{"formula": "InGaZnO₄ quenched into the amorphous state at 270 K ps⁻¹", "case": "O atom (bonded to 2 In and 1 Ga at 1.82 to 2.18 Å), defect-free, quenched sample 1", "xc": "DFT-r2SCAN", "remark": "such values missed their lab check; a learned potential made the glass", "quadrupole coupling C_Q of ¹⁷O [MHz]": 5.88, "field-gradient asymmetry η": 0.28}